Simulation summary

At the DFT-r2SCAN level, Al3 As6 Ga1 In2 (C2/m) shows a cell length a of 14.49 Å, a b of 3.774 Å and a cell length c of 9.151 Å. At the DFT-PBE level, a substitutional copper impurity at the nickel site (site 4 of 4) in Co2 Ni9 Pt1 (P4/mmm) (with 5.56% copper) shows a cell length a of 3.580 Å, a cell length c of 10.66 Å, a doped-site bond distance d<sub>avg</sub>, averaged over the 12 nearest neighbours of 2.510 Å and a lattice volume change on a per-atom basis of 0.405 %. At the DFT-PBEsol level, As substituting for O (next to 6 Mg) in Mg6CdZnO8 (P4/mmm) (1 in 16) shows a cell length a of 4.203 Å, a cell length c of 10.53 Å, a doped-site bond distance d<sub>avg</sub>, averaged over the 6 nearest neighbours of 2.748 Å and a lattice volume change on a per-atom basis of 15.83 %. At the DFT-PBEsol level, Ru2B3 (P63/mmc) shows a cell length a of 2.892 Å, a cell length c of 12.75 Å, a volumetric mass density of 8.439 g/cm³, an avg. NN distance r<sub>NN</sub> of 2.044 Å and a shortest interatomic distance of 1.845 Å. Experiment gives it a = 2.904, c = 12.812 Å (W2B5 type, arc-melted, X-ray powder diffraction) and a density of 8.32 g/cm³ (hexagonal, theoretical density from lattice). According to DFT-PBE, a substitutional oxygen impurity at the carbon site in C2 N3 Nb2 W3 (P-6m2) (1 in every 8 substituted) has a cell length a of 2.937 Å, a cell length c of 14.38 Å, a doped-site bond distance d<sub>avg</sub>, averaged over the 6 nearest neighbours of 2.261 Å and a lattice volume change on a per-atom basis of 0.071 %. At the DFT-PBEsol level, a substitutional arsenic impurity at the germanium site in Ge2 La1 Mn2 (I4/mmm) (1 in every 10 substituted) shows a cell length a of 3.991 Å, a cell length c of 10.94 Å, a doped-site bond distance d<sub>avg</sub>, averaged over the 4 nearest neighbours of 2.387 Å and a lattice volume change on a per-atom basis of -0.269 %. At the DFT-PBE level, a substitutional bismuth impurity at the niobium site (next to 6 N) in C1 N2 Nb2 Ta1 (P3m1) (with 12.5% bismuth) shows a cell length a of 3.029 Å, a cell length c of 8.719 Å, a doped-site bond distance d<sub>avg</sub>, averaged over the 6 nearest neighbours of 2.457 Å and a lattice volume change on a per-atom basis of 3.760 %. At the DFT-PBEsol level, B1 NaI shows a cell length a of 6.393 Å. Experiment gives NaI (Fm-3m) a = 6.475 Å (rock salt). According to DFT-PBEsol, Hf substituting for Ta (site 2 of 2) in Ti2NbTa2C5 (R3m) (25% Hf) has a cell length a of 3.120 Å, a cell length c of 38.07 Å, a doped-site bond distance d<sub>avg</sub>, averaged over the 6 nearest neighbours of 2.261 Å and a lattice volume change on a per-atom basis of 1.096 %. According to DFT-PBEsol, ordered Ge<sub>0.25</sub>Si<sub>0.75</sub>O<sub>2</sub> (P-4) has a cell length a of 4.970 Å and a cell length c of 7.433 Å. According to DFT-PBEsol, a substitutional phosphorus impurity at the nitrogen site in N1 W1 (P6<sub>3</sub>mc) (1 in every 18 substituted) has a cell length a of 2.919 Å, a cell length c of 6.373 Å, a doped-site bond distance d<sub>avg</sub>, averaged over the 4 nearest neighbours of 2.504 Å and a lattice volume change on a per-atom basis of 1.840 %. According to DFT-PBEsol, a substitutional fluorine impurity at the nitrogen site (next to 2 Hf and 4 Zr) in ordered Hf<sub>0.5</sub>Zr<sub>0.5</sub>N (P4/mmm) (1 in every 16 substituted) has a cell length a of 3.208 Å, a cell length c of 4.547 Å, a doped-site bond distance d<sub>avg</sub>, averaged over the 6 nearest neighbours of 2.447 Å and a lattice volume change on a per-atom basis of 1.199 %. According to DFT-PBEsol, Pb substituting for Tl in a sheet of TlGeF3 (1 in 4) has a cell length a of 4.885 Å, a vertical height h between the lowest and highest atoms of 5.583 Å and a doped-site bond distance d<sub>avg</sub>, averaged over the 8 nearest neighbours of 2.966 Å. According to DFT-PBE, ordered GaP<sub>0.5</sub>As<sub>0.5</sub> (Cm) has a cell length a of 13.18 Å, a b of 3.977 Å, a cell length c of 6.889 Å and a conventional unit cell angle β of 100.0 °. At the DFT-PBEsol level, a substitutional mercury impurity at the gallium site in Ga1 In1 O4 Zn1 (R3m) (1 in every 4 substituted) shows a cell length a of 3.373 Å, a cell length c of 25.73 Å, a doped-site bond distance d<sub>avg</sub>, averaged over the 5 nearest neighbours of 2.140 Å and a lattice volume change on a per-atom basis of 3.434 %. At the DFT-PBEsol level, ordered Mg<sub>0.5</sub>Zn<sub>0.5</sub>S<sub>0.75</sub>Se<sub>0.25</sub> (P3m1) shows a cell length a of 3.941 Å and a cell length c of 12.87 Å.